First-principles data

We ran ωB97M-V//r²SCAN+rVV10 with a CCSD(T) cluster correction on the reaction O-H* + O-POCl2* → (O)2POCl* + HCl (later ligand exchange; following O-H* + POCl3 → O-POCl2* + HCl; the grafted P is bonded to one O of the surface) on a-SiO2 with 4.1 OH/nm² (1.45 nm² supercell) (remark: r2SCAN+rVV10 missed its lab check on barriers; one patch of a glass that a learned potential made) and found that its activation energy is 2.12 eV and its barrier for the back reaction of the adsorbed products is 2.21 eV.